compound & space group & case & functional & remark & result \\
\hline
PtAuGa$_2$ & Pmc2$_1$, orthorhombic & - & r²SCAN+SOC & doubtful: it includes the strain energy of another functional's geometry & formation energy per atom -0.47 eV per atom \\
HfSn4SSe9 & - & Cl substituting for Se (site 2 of 9) in a sheet, 1 in 18 & HSE06 hybrid DFT & doubtful & total magnetization of the cell 0.000 Bohr magnetons; maximum local spin moment 0.000 Bohr magnetons \\
NbAu$_4$(110) surface & I4/m, tetragonal & 13.5 Å film & r2SCAN meta-GGA & - & work function 5.12 eV \\
CaAuGa$_6$ & P4/mmm, tetragonal & copper atom occupying a gold lattice site (Cu$_{Au}$), 1 in 4 & r2SCAN meta-GGA & - & substitutional energy 0.30 eV \\